DFT results

Task: estimate the HSE result for B_Si near the SiO2/Si(001) interface (0.6 Å into the Si from interface 1) (remark: one site in one model; one charge is only metastable; this method missed its lab check).
Answer: thermodynamic charge-state transition energy (+1/0) from the top of the silicon valence band -0.40 eV

Task: estimate the PBEsol ΔSCF on r²SCAN+rVV10 geometries result for a surface Hf atom (bonded to 6 O, and to N of the adsorbate; 1.5 Å below the adsorbate-free surface's top heavy atom) beside the adsorbed product of the step O-W(NtBu)2(NMe2)* + H2O → O-W(NtBu)2(OH)* + HNMe2 (earlier: W(NtBu)2(NMe2)2 binds at O-H and loses NMe2 as HNMe2) on hydroxyl-covered monoclinic HfO2(-111) with OH densities of 2.3 nm⁻² (terminal) and 2.3 nm⁻² (bridging) (coverage 0.76 per nm²) (remark: its lab check passed, but had no case like this; its calibration, in a metal, may not carry over; the product may have lower forms; less sure for a transition metal in a compound).
Answer: BE(Hf 4f7/2) relative to E_vac of the surface prior to adsorption (single-line experimental calibration) 21.18 eV